Computed values

crystal & system & theory & interatomic distance of the newly created Si-P bond in the reaction product [angstrom] & interatomic distance of the newly created H-Si bond in the reaction product [angstrom] \\
\hline
clean Si(001)-(2×1) & reaction SiH3CH3(g) → SiH2CH3* + H* (dissociative adsorption; SiH2CH3 goes to the P atom and H to the Si atom) at the two atoms of one dimer (bare Si and bare P), A = 2.36 nm² per surface cell & r²SCAN+rVV10 & 2.28 & 1.49 \\